| crystal | symmetry | system | functional | remark | result |
|---|---|---|---|---|---|
| Na2AgCl3 | Immm, orthorhombic | - | HSE | - | atomic volume 22.3 Å³/atom |
| Hf2GaC | R-3m | (11-20) surface, 6.5 Å film | HSE | doubtful: it includes the strain energy of another functional's geometry | specific surface energy 2.57 J/m2 |
| Ti3Nb13 | Amm2, orthorhombic | substitutional Ta impurity at the Nb site (Ta_Nb) (site 3 of 7), 1 in 26 | PET-OMat-S (machine-learned potential) | - | ΔE_sub 0.01 eV |
| Sc3GaAl2N6 | P3m1, trigonal | substitutional P impurity at the N site (P_N) (site 6 of 6), 1 in 18 | GGA-PBEsol | - | ΔE_sub 1.65 eV |
| Nb2WMo4 | Fmm2 | Ta substituting for Nb (next to 2 Mo, 4 Nb and 2 W), 12.5% Ta | HSE | - | mean density of states in a window of roughly ±0.4 eV centred on E_F 0.447 states/eV per atom |
| MgZn2WO6 | R3 | neutral Zn vacancy (6-fold site), 40-atom cell, from the pure elements | optB88-vdW | doubtful: it includes the strain energy of another functional's geometry | E_form 5.05 eV |
| In2V2O7 | C2/m, monoclinic | - | HSE | - | magnetization M 0.18 μ_B/atom |
| KMnVF6(11-20) | P312, trigonal | 10.9 Å film | r²SCAN | - | CBM depth below vacuum 4.23 eV |
| SrLa5In6 | Immm | (100) surface, 8.3 Å film | GGA-PBEsol | - | specific surface energy 0.86 J/m2 |
| MnIrCoGe | F-43m | Ag substituting for Ir, 1 in 8 | r²SCAN | - | a 5.953 Å; average distance from the dopant site to its 8 nearest neighbors 2.635 Å; ΔV_atom/V_atom 1.508 % |
| Sr2FeNiO6 | Fm-3m, cubic | neutral vacancy on the Ni sublattice (V_Ni), 40-atom cell | HSE | - | mean density of states in a window of roughly ±0.4 eV centred on E_F 0.323 states/eV per atom; total magnetization of the cell 16.34 μB; highest spin magnetic moment among all atomic sites 3.306 μB |
| Ta2WMn | P4/mmm | - | r²SCAN | - | atomic volume 15.6 Å³/atom |
| In3Al3NP5 | P3m1, trigonal | substitutional Fe impurity at the Al site (Fe_Al) (site 1 of 3), 1 in 9 | r²SCAN | doubtful: the moment doesn't fit the electron count, so bands are partly filled on this k-mesh | total magnetization of the cell 4.885 μB; highest spin magnetic moment among all atomic sites 3.602 μB |
| La2Sc2BiSb(100) | I4mm, tetragonal | 6.8 Å film | r²SCAN | - | average nearest-neighbor distance 3.143 Å; slab thickness between the outermost nuclei 4.784 Å; min. internuclear distance 3.028 Å |
| CuZrF6 (copper(II) hexafluorozirconate) | C2/m, monoclinic | (100) face, 8.6 Å film | HSE | - | magnetization M 0.12 μ_B/atom |
| ZrRuAl | Cmcm, orthorhombic | neutral vacancy on the Ru sublattice (V_Ru), 36-atom cell | r²SCAN+D3(BJ)-ATM | - | mean density of states in a window of roughly ±0.4 eV centred on E_F 0.577 states/eV per atom |
| Rb2SrSn2Se4 | C2/m, monoclinic | - | HSE | - | a 18.20 Å; b-axis lattice constant 4.261 Å; c-axis lattice parameter 8.860 Å; density 4.428 g/cc; average nearest-neighbor distance 2.892 Å; angle between the a and c axes of the conventional cell 117.6 deg |
| Ta2Pt | I4/mcm | (101) surface, 12.0 Å film | r²SCAN | - | computed band gap 0.00 eV |
| NaMg2AlSe2S2 | Fmm2, orthorhombic | - | HSE | - | atomic volume 24.4 Å³/atom |
| Mg2CdSe3 | Cc, monoclinic | substitutional As impurity at the Se site (As_Se) (site 2 of 3), 1 in 18 | HLE17 | - | total magnetization of the cell 0.993 μB; highest spin magnetic moment among all atomic sites 0.377 μB |
| La2FeSnO6 | R-3 | - | r²SCAN | not the ground state | highest spin magnetic moment among all atomic sites 3.550 μB |
| Ga6AlN7 | I-4m2, tetragonal | substitutional C impurity at the N site (C_N) (site 2 of 4), 14.3% C | r²SCAN | - | computed HOMO-LUMO energy gap ΔE_HL 0.000 eV |
| Ni3Cu2Ga | P-3m1, trigonal | - | HSE | - | mean density of states in a window of roughly ±0.4 eV centred on E_F 0.269 states/eV per atom |
| Cd3Zn2S2Te3 | Cm, monoclinic | neutral H at an interstitial site (H_i), 30-atom cell | HSE | doubtful: the run may have ended in a false, metastable or unconverged electronic or spin state | computed largest energy gap near the Fermi level 0.201 eV; computed HOMO-LUMO energy gap ΔE_HL 0.000 eV; total magnetization of the cell 0.500 μB; highest spin magnetic moment among all atomic sites 0.072 μB |